{"formula": "the intermediate in the aqueous cleavage of the Si-C bond of Si(OSiH3)2(OH)-CH3 (a cluster model of a low-k organosilicate) by NH2O⁻", "case": "3 further explicit waters, etchant at 1 mol/L, associative path; at this point: adduct", "xc": "ωB97M-V/SMD//B3LYP-D4", "Si-C Wiberg bond order (bond to the leaving group)": 0.70, "intrinsic atomic orbital charge on the central Si [e]": 1.69, "intrinsic atomic orbital charge on the leaving C [e]": -0.89}
{"formula": "second intermediate in the aqueous cleavage of the Si-C bond of SiF3-CH=CH2 (a cluster model of a low-k film, as made or after a plasma) by OH⁻", "case": "3 further explicit waters, etchant at 1 mol/L, associative path; at this point: adduct", "xc": "ωB97M-V/SMD//B3LYP-D4", "Si-C Wiberg bond order (bond to the leaving group)": 0.71, "intrinsic atomic orbital charge on the central Si [e]": 1.85, "intrinsic atomic orbital charge on the leaving C [e]": -0.56}
{"formula": "second transition state in the aqueous cleavage of the Si-C bond of SiF3-CH2Cl (a cluster model of a low-k film, as made or after a plasma) by water", "case": "3 further explicit waters, in pure water, associative path; at this point: H transfer", "xc": "ωB97M-V/SMD//B3LYP-D4", "Si-C Wiberg bond order (bond to the leaving group)": 0.72, "intrinsic atomic orbital charge on the central Si [e]": 1.93, "intrinsic atomic orbital charge on the leaving C [e]": -0.70}
{"formula": "second transition state in the aqueous oxidation of the Si-C bond of Si(OH)F2-CH2SiH3 (a cluster model of SiC or SiCO) by H2O2 with F⁻", "case": "3 further explicit waters, etchant at 1 mol/L, its parts already together, multistep oxidation; at this point: Si-O forms and 3 H transfers", "xc": "ωB97M-V/SMD//B3LYP-D4", "Si-C Wiberg bond order (bond to the leaving group)": 0.67, "intrinsic atomic orbital charge on the central Si [e]": 1.83, "intrinsic atomic orbital charge on the leaving C [e]": -1.10, "Si-O Wiberg bond order (forming bond)": 0.45}